{"formula": "Ta2TiVC4", "sg": "#10", "xc": "MACE-MPA-0 (machine-learned potential)", "min. optical phonon freq. at Γ (imag. as negative) [1/cm]": 104.5}
{"formula": "Ta2Nb3N5", "sg": "#187", "case": "biaxial ε∥ = +0.8%, (0001) plane", "xc": "GGA-PBEsol", "unit-cell parameter a [Å]": 2.954, "lattice constant c [Å]": 14.28, "D_calc [g cm⁻³]": 10.94, "avg. NN distance rNN [Å]": 2.222, "min. Nb–1NN distance [Å]": 2.222, "first-shell Nb bond distance (max.) [Å]": 2.230}